Compound, Symmetry, Case, Method, Remark, Result
gas-phase reaction In(OtBu)3 + H2O → In(OH)(OtBu)2 + tBuOH, -, -, transition-state theory on ωB97M-V//PBE0-D3(BJ), not checked against measurements; the saddle lies below the separated products; the reactants first form a complex; the barrier from the reactants' complex may be much higher; at the collision or kT/h limit, log10 of the reaction frequency per molecule (s⁻¹) in 100 Pa of co-reactant at 300 °C 6.9
Co1 Si2, "Fm-3m, #225", "freestanding 1.23-nm-thick (111)-oriented thin film, 12 atomic layers, both faces Si-terminated and cut 0.77 Å above the next Co layer, with 8.2 O atoms/nm² adsorbed in an ordered layer on the top face, 300 K, current along [1-21]", DFT-r2SCAN, not checked against measurements, ballistic conductance per unit width at E − EF = -0.2 eV 10.2 G₀/nm; ballistic conductance per unit width at E − EF = -0.1 eV 10.6 G₀/nm; ballistic conductance per unit width at E − EF = +0.1 eV 10.4 G₀/nm; ballistic conductance per unit width at E − EF = +0.2 eV 9.53 G₀/nm
the aqueous half-reaction [RuO2F(OH)(H2O)] + H2O + 2 e⁻ ⇌ [RuF(OH)5]²⁻, -, -, PBE0-D3(BJ)/SMD//B3LYP-D4 with no outer waters and a literature proton hydration energy, the same calculation in ωB97M-V/SMD missed its lab check; the method's mean absolute error on like measurements is 0.38 V; a species may have a lower form, standard potential E° vs. SHE 0.55 V
amorphous SiO2 with 4.1 OH per nm², -, "Mo(C6H6)2 adsorbed on a full inhibitor layer of (dimethylamino)trimethylsilane (bound by SiMe3(NMe2) + H* → SiC3H9* + C2H7N; 2.8 per nm²), less one molecule per cell,, 1.45 nm² cell, gas at 10 Pa", transition-state theory on r2SCAN+rVV10, not checked against measurements; a structure isn't fully relaxed; one patch of a glass that a learned potential made; the slab has a lower form; with estimated vibrations, "common logarithm of the fraction of sites occupied by the intact molecule at equilibrium at 250 °C, disregarding reactions -6.5"
3C-SiC (F-43m) with Sn on 1.56% of the Si sites (7.6×10²⁰ cm⁻³), -, "periodic array of neutral dopants, at the undoped r2SCAN lattice", DFT-r2SCAN, not checked against measurements, mean lattice strain Δa/a on cell relaxation 0.248 %; (Δa/a)/N_dopant 3.29 Å³; theoretical band gap change due to dopant-induced lattice strain alone 0.005 eV
defective SrHfO3 in the perovskite structure with 1 O vacancy and 1 Hf-site Ca per 8 f.u., -, "lowest arrangement found, stress-free, space group P1, pseudocubic axes a ≤ b ≤ c", PBEsol on r2SCAN+rVV10 geometries, not checked against measurements, mean Z*aa(Sr) 2.61 e; mean Born charge of strontium in the b direction 2.44 e; ⟨Z*cc⟩ of Sr 2.43 e; mean Z*aa(Hf) 5.26 e; mean Born charge of hafnium in the b direction 5.49 e; ⟨Z*cc⟩ of Hf 5.48 e
C1 Si1, "F-43m, #216", "coherent (111) twin boundary, a rotation twin, under 3% tensile strain along the plane's normal, counting the work against that constant stress", PBEsol on r2SCAN geometries, not checked against measurements, planar fault energy -24.6 mJ/m²
atomic Mo adsorbed on Mo(110), -, -, rev-vdW-DF2, this method missed its lab check, formation energy relative to Mo(s) 1.12 eV
a-Ta2O5 with an OH site density of 4.7 sites/nm², -, "MoO2Cl2 adsorbed on a full inhibitor layer of (dimethylamino)trimethylsilane (bound by SiMe3(NMe2) + H* → SiC3H9* + C2H7N; 3.9 per nm²), 1.27 nm² cell", ωB97M-V//r2SCAN+rVV10, not checked against measurements; one patch of a glass that a learned potential made; the slab has a lower form, non-dissociative adsorption energy (negative if bound) -0.44 eV
the gas-phase dissociative electron attachment e⁻ + (COF)2 → CFCFO + O⁻, -, parent molecule: oxalyl fluoride, B2GP-PLYP-D3(BJ)//ωB97X-D3(BJ), not checked against measurements; a ground state's spin is unsure, 0 K thermochemical limit for the reaction 6.33 eV
Se on W's site in free-standing monolayer 2H-WSe2, -, -, r2SCAN+rVV10, an unsure charge correction; such values missed their lab check, (-1/-2) thermodynamic transition level above the valence band edge 2.25 eV; (-1/-2) thermodynamic transition level below the conduction band edge -0.54 eV; (-1/-2) charge transition level relative to the vacuum level -3.10 eV
gaseous BH3, -, 10 Pa in 100 Pa of N2, ωB97M(2)//PBE0-D3(BJ), not checked against measurements, "log10 of the equilibrium monomer fraction at 100 °C, per formula unit -6.2; log10 of the equilibrium monomer fraction at 200 °C, per formula unit -3.7; log10 of the equilibrium monomer fraction at 300 °C, per formula unit -2.1; log10 of the equilibrium monomer fraction at 400 °C, per formula unit -1.0"
a-InGaZnO4 at a low density of 5.53 g/cm³, -, "O atom (bonded to 2 Ga and 1 Zn at 1.79 to 2.07 Å), defect-free, quenched sample 5", HSE06 on r2SCAN geometries, such values missed their lab check; a learned potential made the glass, NQCC C_Q for ¹⁷O 5.44 MHz
O-site F dopant in a-Ga2O3, -, "at an O site originally bonded to Ga at 1.81 Å, Ga at 1.89 Å, Ga at 1.90 Å", HSE06 (relaxed in HSE06), "a learned potential made the glass; not checked against measurements; one site in one model; the ion has left its site, so it's more like an interstitial near a neutral vacancy", (+1/-1) thermodynamic transition level below the conduction band edge 0.23 eV
Rh2 Ta1, "Pnma, #62", "r2SCAN structure, axes b < a < c", r2SCAN + Boltzmann transport with a constant mean free path, this method missed its lab check, "ordinary RH at 295 K (H ∥ a, low-field limit, negative if electron-like) 2.92 ×10⁻¹⁰ m³/C; ordinary Hall effect (OHE) coefficient in a weak b-axis magnetic field at 295 K (negative for electrons) 8.01 ×10⁻¹⁰ m³/C; low-field ordinary RH (295 K, H ∥ c) 11.4 ×10⁻¹⁰ m³/C; ordinary ⟨RH⟩ (295 K, B → 0, orientation average) 7.43 ×10⁻¹⁰ m³/C"
coincidence interface of Ir(111) with Ti-terminated TiN(111), -, "matched at 16:13 surface cells, rotated by 13.9°, TiN strained by 0.8% and 0.8%", DFT-PBEsol, the same calculation in r2SCAN missed its lab check; an idealized interface, work of adhesion (W_adh) 5.89 J/m^2
HfSiO4, I41/amd, Mg on Hf's site, DFT-r2SCAN, -, "nearest-neighbor Mg-O distance (charge state 0) 2.01 angstrom; Mg off-site displacement, q = 0 0.31 angstrom; nearest-neighbor Mg-O distance (charge state -1) 2.01 angstrom; Mg off-site displacement, q = -1 0.15 angstrom"
amorphous Al2O3 with 7.2 OH per nm², -, "Cl atom (in Cl2P; bonded to P; one of 2 alike) of reacted PCl3 (split into Cl2P (on O) and HCl (with H from the slab, with no bond to the surface)), coverage 0.90 per nm²", HSE06 ΔSCF on r2SCAN+rVV10 geometries, "its lab check passed, but had no case like this; one small patch, and a learned potential made the glass; the surface is metastable, as it has a lower form; other products may be lower", "Cl 2p3/2 binding energy (referenced to the vacuum level of the adsorbate-free surface, calibrated to one measured line) 204.38 eV"
amorphous HfO2 with 6.7 OH per nm², -, "reaction Hf(NMe2)4 → HfC8H24N4(H)* (in which the surface's O-H bond parts, with what it took from the surface in brackets; Hf(NMe2)4 = tetrakis(dimethylamido)hafnium) at a full inhibitor layer of iodoethane (bound by EtI → C2H5* + I*; 1.7 per nm²), less one molecule per cell,, 1.19 nm² cell", rev-vdW-DF2//r2SCAN+rVV10, not checked against measurements; one patch of a glass that a learned potential made, "final-state energy with products adsorbed, relative to reactants at infinite separation -2.00 eV"
Hf1 O4 Zr1, "Cmmm, #65", point defect Mg_Hf, DFT-r2SCAN, -, "nearest-neighbor Mg-O distance (charge state -1) 2.10 angstrom; Mg off-site displacement, q = -1 0.06 angstrom"
"initially bare Ge(100), with buckled dimers (p(2×2)), after adsorbing 12.5 F per nm²", -, "reaction HF(g) → F(surface) + 1/2 H2(g), 1.28 nm² cell", rev-vdW-DF2//r2SCAN+rVV10, "r2SCAN+rVV10 missed its lab check on metals; a rebuilt layer, which a real surface needn't reach", "cumulative average reaction energy up to this coverage, starting from zero -0.61 eV"
reactant complex of the gas-phase reaction HfCp2Cl2 + C6H5OH → Hf(OC6H5)Cp2Cl + HCl, -, "singlet; second reactant: a molecular model of a phenolic hydroxyl; surface modeled: an oxidised carbon mask, or a resist", ωB97X-D3(BJ), -, hydrogen–chlorine distance for the bond that the reaction forms 2.40 angstrom; H–Cl Mayer BO (bond made in the reaction) 0.06
C-type Y2O3, -, "point defect V_Y, charge +1, spin 1, on the Y site with 6 O at a mean 2.28 Å, about C1 symmetry, nucleus: O with 4 Y at 2.29 to 2.31 Å, 6.38 Å from the atom with the most spin, mean of 2 alike", DFT-HSE06, the state is in doubt, isotropic ¹⁷O hyperfine constant A_iso -1.53 MHz; anisotropic ¹⁷O hyperfine coupling constant b (A∥ = a + 2b) -1.51 MHz; ¹⁷O quadrupole coupling constant 0.94 MHz; electric field gradient asymmetry parameter 0.78; spin-up minus spin-down electron count in the atom's Voronoi cell 0.016 electrons; site-projected net spin of p character (PAW sphere) 0.014 electrons
Ruddlesden-Popper Sr2TiO4 with 1 Sr replaced by Ca per 4 formula units, -, "stress-free, space group Cm", DFT-PBEsol, not checked against measurements, theoretical energy band gap 1.99 eV
gas-phase reaction Ag(NEtMe) → Ag(NHMe) + C2H4, -, -, CCSD(T)//PBE0-D3(BJ), not checked against measurements, enthalpy change of the reaction at 298 K 82.8 kJ mol⁻¹
decomposition of the PH adsorbate to H and P adatoms on silicon-terminated NiSi2(111), -, -, harmonic transition-state theory on r2SCAN+rVV10//rev-vdW-DF2, the same calculation in rev-vdW-DF2 missed its lab check on barriers, "log10 kf(200 °C) in s⁻¹ 12.0; log10 kf(300 °C) in s⁻¹ 12.2; log10 kf(400 °C) in s⁻¹ 12.3; log10 kb (s⁻¹ per site, unit coverages) at 300 °C 7.4"
the reaction Ni(tmeda)Cl* → NiCl* + tmeda* on Ni-terminated δ-Ni2Si(100) (axes b < a < c), -, tmeda: tetramethylethylenediamine, optB88-vdW//rev-vdW-DF2, this method puts whole depositions too far uphill, "surface reaction energy ΔE, each adsorbate in its own cell -0.50 eV"
gaseous Pt(OH)2⁺, -, "doublet, cation of: dihydroxoplatinum", ωB97M-V//ωB97X-D3(BJ), a ground state's spin is unsure, ΔEel(doublet → quartet) 0.04 eV
"Si DB (back bonds: 2 Ge, 1 Si) near the HfO2/SiO2/Si0.75Ge0.25(001) interface (Si0.75Ge0.25 pseudomorphic to Si)", -, "0.6 Å into the Si0.75Ge0.25 from interface 4, the lower (001) face of Si0.75Ge0.25 against SiO2, total charge 0, reaction: Si-H + HF → Si-F + H2", r2SCAN + transition-state theory with a kT/h prefactor, one path at one site in one model; the products have a lower arrangement; not checked against measurements, "log10 of the reverse-reaction rate per second with zero-point vibrational energy correction, 125 °C -10.9; log10 of the reverse-reaction rate per second with zero-point vibrational energy correction, 400 °C -0.9"
gas-phase reaction Hf(CH3O)(MeCp)2(CH3) + C6H5OH → Hf(OC6H5)(CH3O)(MeCp)(CH3) + MeCpH, -, "second reactant: a molecular model of a phenolic hydroxyl; surface modeled: an oxidised carbon mask, or a resist; MeCpH: 1-methylcyclopentadiene", transition-state theory with Eckart tunneling on PBE0-D3(BJ)//ωB97X-D3(BJ), "not checked against measurements; part of the path wasn't followed, so the barrier may be higher", log₁₀[k∞(100 °C)/(cm³ molec⁻¹ s⁻¹)] -22.2; log₁₀[k∞(200 °C)/(cm³ molec⁻¹ s⁻¹)] -21.0; log₁₀[k∞(300 °C)/(cm³ molec⁻¹ s⁻¹)] -20.2; log₁₀[k∞(400 °C)/(cm³ molec⁻¹ s⁻¹)] -19.6
wurtzite AlN, "P63mc, #186", "point defect As_N, charge +3, spin 1/2, about C1 symmetry, nucleus: Al with 4 N at 1.86 to 1.91 Å, 4.97 Å from the atom with the most spin", PBEsol on HSE06 geometries, the isotropic part lacks core polarization, a_iso(²⁷Al) 9.87 MHz; ²⁷Al anisotropic hyperfine constant b (A∥ = a + 2b) 2.22 MHz
amorphous In-Ga-Zn oxide (In:Ga:Zn = 3:1:2), -, "O atom (bonded to 1 In, 1 Ga and 1 Zn at 1.86 to 2.18 Å), defect-free, quenched sample 6", r2SCAN with semicore states, such values missed their lab check; a learned potential made the glass, NQCC C_Q for ¹⁷O 3.55 MHz